Computed values

Formula & Symmetry & System & experimental value & Method & Remark & Result \\
\hline
BaCuO$_{3}$Sr(010) slab & Imm2 & 4.0 Å thin film & - & LDA & - & vacuum work function 3.06 eV \\
TaSnS4 & P2/m & sheet, 2 layers & - & r2SCAN+D3(BJ) & - & mean nearest-neighbour distance 2.482 Å; z$_{max}$ − z$_{min}$ of the atomic positions 8.674 Å; mean interlayer distance 5.807 Å \\
C$_{2}$GeSi$_{2}$Sn & P3m1 & neutral H$_{\mathrm{i}}$, simulation box of 24 atoms & - & rVV10 & - & near-Fermi-level density of states (DOS, window half-width ≈ 0.4 eV) 0.081 states/eV per atom \\
AuHO$_{2}$ & Pmn2$_{1}$ & - & - & MACE-MPA-0 (machine-learned potential) & - & ΔE$_{f}$ -0.43 eV/atom \\
Ag$_{2}$AlF$_{5}$ & P4/mmm & - & - & PBEsol & - & cell volume per atom 13.8 Å³/atom \\
ordered K$_{2}$Se$_{0.5}$Te$_{0.5}$(11$\bar{2}$0) slab & R$\bar{3}$m & 11.1 Å thin film & - & HSE06@PBE & - & calculated lowest direct band-gap energy E$_{dir}$ 2.567 eV \\
L12-ordered AgAu$_{3}$ & - & - & - & RPBE & - & near-Fermi-level density of states (DOS, window half-width ≈ 0.4 eV) 0.289 states/eV per atom; G$_{VRH}$ 20.78 GPa; E$_{VRH}$ 58.33 GPa; enthalpy of mixing ΔH$_{mix}$ with respect to pure Fm$\bar{3}$m gold and Fm$\bar{3}$m silver -43.02 meV per atom \\
ordered Si$_{0.5}$Ge$_{0.5}$ & Cmc2$_{1}$ & - & - & r2SCAN & - & cell volume per atom 21.5 Å³/atom \\
hcp Cd(0001) slab & P6$_{3}$/mmc & 7.9 Å thin film & Cd (phase not stated): mean surface energy 0.67 J/m² (573 K) & r2SCAN & doubtful: it includes the strain energy of another functional's geometry & specific surface energy 0.26 J/m2 \\
β-AlGaO$_{3}$(001) slab & - & 11.0 Å thin film & - & LDA & - & mean nearest-neighbour distance 1.828 Å; z$_{max}$ − z$_{min}$ of the slab's atomic positions 9.653 Å; smallest interatomic separation 1.801 Å \\
C$_{2}$TaV(11$\bar{2}$0) slab & R$\bar{3}$m & 7.7 Å thin film & - & PBEsol & doubtful: it includes the strain energy of another functional's geometry & specific surface energy 3.54 J/m2 \\
CsI(001) slab & Fm$\bar{3}$m & 15.3 Å thin film & CsI (Pm-3m): ionisation energy 6.45 eV (photoelectric threshold) & PBEsol & - & ionization potential (IP) 5.48 eV \\